HSE06+D3(BJ) run on HfZrTaSe6 (space group Cm) finished: ΔE_f = -1.3 eV per atom
GGA-PBEsol run on Ru5CoAl6 (space group Cmmm) finished: ΔE_f = -0.6 eV per atom
PET-OMat-S (machine-learned potential) run on Ta₂MgB₆ (space group P6/mmm, No. 191) finished: ΔE_f = -0.5 eV per atom
MACE-MPA-0 (machine-learned potential) run on V3WCo4Ge4 (space group Pm) finished: ΔE_f = -0.2 eV per atom
RPA@r²SCAN run on carbon dioxide (CO₂) (space group P4₂/mnm, No. 136) finished: ΔE_f = 0.2 eV per atom
optB88-vdW run on PdMoS₄ (space group P2₁/c, No. 14) (remark: doubtful: it includes the strain energy of another functional's geometry) finished: ΔE_f = -0.5 eV per atom
r²SCAN run on Zn₂SrF₆ (space group C2/m, No. 12) finished: ΔE_f = -3.1 eV per atom
PET-MAD-S 1.6 (machine-learned potential) run on RbCs₃F₄ (space group Im3̄m, No. 229) finished: ΔE_f = -2.8 eV per atom
GGA-PBEsol run on Ag₂GeS₂Te (space group Imm2, No. 44) finished: ΔE_f = -0.2 eV per atom
r²SCAN run on Pd₅NiCo₆Fe₄ (space group P1̄, No. 2) (remark: doubtful: it includes the strain energy of another functional's geometry) finished: ΔE_f = 0.1 eV per atom
r²SCAN run on IrRb₄O₄ (space group C2/m, No. 12) finished: ΔE_f = -1.4 eV per atom
HSE run on Ga₂LaSi₂ (space group P3̄m1, No. 164) (remark: doubtful: it includes the strain energy of another functional's geometry) finished: ΔE_f = -0.4 eV per atom